First-principles data

Ca5Cd3O8 (calcium cadmium oxide) (R-3m, rhombohedral); r²SCAN+rVV10; decomposition energy ΔEd (compound minus competing phases): 4 meV atom⁻¹
Hf4Sn2N3 (hafnium tin nitride) (C2/m, monoclinic); DFT (r2SCAN); decomposition energy ΔEd (compound minus competing phases): 88 meV atom⁻¹; electronic DOS g(EF): 0.26 per eV per atom